Calculated properties

| Compound | Space group | Functional | Remark | Result |
|---|---|---|---|---|
| monoclinic Au5Fe2As3 | Pm | r2SCAN+rVV10 | the magnetic order is undecided | largest local moment 3.10 μB; magnetisation μ0M 0.14 T; abs(P(EF)) 6 %; ferromagnetic stabilization energy relative to the lowest competing magnetic order 4 meV per magnetic atom |
| monoclinic Ti8Fe2O19 | C2/m | r2SCAN+U | - | elastic shear modulus 103 GPa; elastic modulus 268 GPa |
| orthorhombic WFeCl5 | Ama2 | r2SCAN+U+rVV10 | - | largest local moment 3.49 μB; magnetisation μ0M 0.00 T; ferromagnetic stabilization energy relative to the lowest competing magnetic order -137 meV per magnetic atom |
| orthorhombic MnBaSbSe4 | Pnma | DFT (r2SCAN) | - | net magnetic moment μ 0.57 μB per atom |
| tetragonal ZrCr2O4 | I4_1/a | a test of r2SCAN's magnetic order (no splitting calculated) | not an altermagnet | HSE06 mean altermagnetic band splitting 0.000 eV |
| monoclinic TiSbO2 | C2/c | r2SCAN+U+rVV10 | - | E_f -2.43 eV per atom |
| VMn2 | I4/mmm | DFT-PBEsol | - | net magnetic moment μ 0.00 μB per atom |
| triclinic Fe4Zn3S9 | P1 | DFT (r2SCAN) | - | compression modulus 38 GPa |